## hafnium niobium phosphide HfNbP (Pnma, No. 62)
DFT (r2SCAN) results
net magnetic moment: 0.00 μB per atom

## Lu<sub>5</sub>CN<sub>4</sub> (I4/m, No. 87)
DFT (r2SCAN) results
net magnetic moment: 0.00 μB per atom

## Ni2Al2O7 (C2/m)
DFT (r2SCAN) results
net magnetic moment: 0.00 μB per atom

## lithium yttrium zirconium nitride Li<sub>2</sub>YZr<sub>2</sub>N<sub>4</sub> (R-3m, No. 166)
DFT (PBEsol) results
net magnetic moment: 0.00 μB per atom

## Nd-Rh-Sn compound NdRhSn (P-62m, No. 189)
DFT (r2SCAN) results
remark: 4f moments left out
net magnetic moment: 0.00 μB per atom

## Tl-In compound Tl<sub>2</sub>In (Immm, No. 71)
optB86b-vdW results
net magnetic moment: 0.00 μB per atom

## lanthanum tantalum oxide LaTa<sub>3</sub>O<sub>6</sub> (P6<sub>3</sub>22, No. 182)
DFT (r2SCAN) results
net magnetic moment: 0.00 μB per atom

## potassium osmium oxide KOsO<sub>3</sub> (Pm-3m, No. 221)
DFT (r2SCAN) results
net magnetic moment: 0.00 μB per atom

## Cs2RbKHf2Mo2N8 (P21)
hybrid DFT (HSE06) results
net magnetic moment: 0.00 μB per atom

## bismuth scandium telluride BiScTe<sub>3</sub> (Pnma, No. 62)
r2SCAN+rVV10 results
net magnetic moment: 0.00 μB per atom

## Co<sub>2</sub>Ti<sub>9</sub>N<sub>2</sub>I<sub>5</sub> (P-4m2, No. 115)
DFT (r2SCAN) results
remark: the magnetic order is undecided
net magnetic moment: 0.36 μB per atom

## calcium nickel palladium oxide Ca<sub>2</sub>NiPdO<sub>6</sub> (C2/m, No. 12)
DFT (r2SCAN) results
net magnetic moment: 0.00 μB per atom

## platinum boride Pt<sub>2</sub>B (P6<sub>3</sub>/mmc, No. 194)
DFT (PBEsol) results
net magnetic moment: 0.00 μB per atom

## yttrium indium tin nitride Y<sub>4</sub>In<sub>3</sub>SnN<sub>4</sub> (P4/nmm, No. 129)
DFT (r2SCAN) results
net magnetic moment: 0.00 μB per atom

## lanthanum nickel titanium oxide La<sub>2</sub>NiTiO<sub>6</sub> (P-1, No. 2)
r2SCAN+U results
net magnetic moment: 0.00 μB per atom

## titanium tungsten oxide Ti<sub>4</sub>WO<sub>11</sub> (C2, No. 5)
hybrid DFT (HSE06) results
net magnetic moment: 0.00 μB per atom

## CsY4BiTe4 (R-3m)
DFT (r2SCAN) results
net magnetic moment: 0.00 μB per atom

## Hf2ZrN4 (Fd-3m)
r2SCANh results
net magnetic moment: 0.00 μB per atom

## Zn2Si2SbAs3 (C2)
DFT (r2SCAN) results
net magnetic moment: 0.00 μB per atom

## CsNaY<sub>3</sub>(O<sub>2</sub>)F<sub>9</sub> (P-6m2, No. 187)
r2SCAN+rVV10 results
net magnetic moment: 0.00 μB per atom

## zirconium beryllium phosphide ZrBeP (P6<sub>3</sub>/mmc, No. 194)
DFT (r2SCAN) results
net magnetic moment: 0.00 μB per atom

## Sr<sub>2</sub>Bi<sub>2</sub>MgTi<sub>3</sub>O<sub>12</sub> (C2, No. 5)
DFT (r2SCAN) results
net magnetic moment: 0.00 μB per atom

## lithium silver selenide LiAgSe (P4/nmm, No. 129)
r2SCAN+D4 results
net magnetic moment: 0.00 μB per atom

## barium nickel cobalt oxide BaNi<sub>7</sub>Co<sub>6</sub>O<sub>18</sub> (P-1, No. 2)
r2SCAN+U results
net magnetic moment: 0.00 μB per atom

## IrPdIn2 (P4/mmm)
r2SCAN+rVV10 results
net magnetic moment: 0.00 μB per atom

## titanium vanadium oxide TiVO<sub>4</sub> (P-42<sub>1</sub>m, No. 113)
r2SCAN+U results
net magnetic moment: 0.00 μB per atom

## KTlIn2TeSe3 (P4/mbm)
r2SCAN+rVV10 results
net magnetic moment: 0.00 μB per atom

## Ta<sub>8</sub>CN<sub>7</sub> (Fm-3m, No. 225)
DFT (r2SCAN) results
net magnetic moment: 0.00 μB per atom

## Rb2CuScCl6 (Fm-3m)
r2SCAN+U+rVV10 results
net magnetic moment: 0.00 μB per atom

## AlSi4P (P3m1)
r2SCAN+rVV10 results
net magnetic moment: 0.00 μB per atom

## GeTe (Cmc21)
r2SCAN+D4 results
net magnetic moment: 0.00 μB per atom

## cesium palladium carbide Cs<sub>2</sub>PdC<sub>2</sub> (P-3m1, No. 164)
DFT (r2SCAN) results
net magnetic moment: 0.00 μB per atom